DFT results

PtS₂ in Fd3̄m, neutral vacancy on the S sublattice, 24-atom cell, S-rich by WC (remark: doubtful: it includes the strain energy of another functional's geometry) -> formation energy E_f 1.95 eV
Ta2WCN2 in P3m1, neutral Ta-on-W antisite, 24-atom cell, from the pure elements by WC (remark: doubtful: it includes the strain energy of another functional's geometry) -> formation energy E_f -0.95 eV
Rh₄PdAl₅ in P4/mmm, neutral vacancy on the Rh sublattice (site 1 of 2), 40-atom cell, from the pure elements by PET-OMat-S (machine-learned potential) -> formation energy E_f 2.18 eV
Cu4Ga3AlSe8 in P1, neutral Se vacancy (site 4 of 8), 32-atom cell, from the pure elements by LDA (remark: doubtful: it includes the strain energy of another functional's geometry) -> formation energy E_f 3.14 eV
La₂Cu₃PtGe₄ in P4̄m2, neutral vacancy on the La sublattice, 30-atom cell, from the pure elements by PBEsol -> formation energy E_f 4.77 eV
CsRbAuP in P2₁/m, neutral H in an interstitial position, 32-atom cell, from the pure elements by HSE06 (remark: doubtful: it includes the strain energy of another functional's geometry) -> formation energy E_f 0.94 eV
Y₂Ir₃Zn in R3̄m, neutral O in an interstitial position, 24-atom cell, from the pure elements by PBEsol -> formation energy E_f -1.68 eV
MoSi₂C₃ in P6₃mc, neutral vacancy on the C sublattice (next to 4 Si), 48-atom cell, from the pure elements by SOGGA -> formation energy E_f 1.91 eV
Ga₂Al₂As₃Sb in P3m1, neutral antisite As on the Al sublattice (site 1 of 2), 32-atom cell, from the pure elements by r2SCAN -> formation energy E_f 2.42 eV
HfTi₂N₃ in P4/nmm, neutral vacancy on the Hf sublattice, 48-atom cell, from the pure elements by r2SCAN -> formation energy E_f 2.24 eV
RbMg₄Sb₃ in P4/mmm, neutral vacancy on the Sb sublattice (8-fold site), 32-atom cell, from the pure elements by PBEsol+D3(BJ) -> formation energy E_f 3.11 eV
SnGeSi4 in I-4m2, neutral Ge-on-Sn antisite, 30-atom cell, from the pure elements by HSE06 (remark: doubtful: it includes the strain energy of another functional's geometry) -> formation energy E_f -0.38 eV